First-principles data

Compound & Space group & System & Theory & Near-Fermi-level density of states (DOS, window half-width ≈ 0.4 eV) [states/eV per atom] \\
\hline
Sr$_2$N$_2$I & C2/c & - & GGA-PBEsol & 0.400 \\
MgIrP & P31m & neutral O interstitial, 27-atom cell & GGA-PBEsol & 0.266 \\